DFT results

## Li2ScSiN3 (space group C2/m)
DFT (r2SCAN) results
net magnetic moment μ: 0.00 μB/atom

## NaCaLa4Pt6As6 (space group P-3m1)
DFT (r2SCAN) results
cell volume per atom: 22.2 Å³ per atom

## TaVO<sub>5</sub> (space group P2<sub>1</sub>/c, No. 14)
r2SCAN+U+rVV10 results
mass per unit volume: 6.73 g/cm^3

## Pb<sub>2</sub>WO<sub>5</sub> (space group C2/m, No. 12)
DFT (r2SCAN) results
mass per unit volume: 7.98 g/cm^3
energy above the convex hull of competing phases: 5 meV per atom
cohesive energy E<sub>c</sub>: 5.35 eV/atom

## La<sub>4</sub>SeSI<sub>4</sub> (space group R-3m, No. 166)
r2SCAN+D4 results
compression modulus: 23 GPa

## BaGeSiO<sub>5</sub> (space group P2<sub>1</sub>2<sub>1</sub>2<sub>1</sub>, No. 19)
a search for surface states (r2SCAN) results
calculated total in-gap energy width of surface states: 0.07 eV
calculated energy by which filled surface states extend into the bandgap: 0.03 eV
calculated intrusion of empty surface bands into the bulk gap: 0.03 eV

## Rh2FeGa (space group Fm-3m)
DFT (r2SCAN) results
enthalpy of formation: -0.55 eV/atom

## NbO-type rhenium mononitride
DFT (r2SCAN) results
mass per unit volume: 15.14 g/cm^3
energy above the convex hull of competing phases: 26 meV per atom
cohesive energy E<sub>c</sub>: 6.21 eV/atom
total DOS at the Fermi energy: 0.51 per eV per atom

## ZrNbBi (space group I4/mmm, No. 139)
r2SCAN+rVV10 results
net magnetic moment μ: 0.00 μB/atom

## Pd<sub>6</sub>Zn<sub>2</sub>B (space group I4/m, No. 87), neutral v<sub>Zn</sub> defect, Zn-rich
DFT (r2SCAN) results
defect formation enthalpy ΔH<sub>f</sub>: 2.33 eV

## Na<sub>2</sub>NbSbO<sub>6</sub> (space group P2<sub>1</sub>/c, No. 14)
an optimally tuned hybrid with spin-orbit coupling results
calculated bandgap energy: 5.00 eV

## SbAs2I9 (space group P3)
r2SCAN+rVV10 results
calculated bandgap energy: 2.03 eV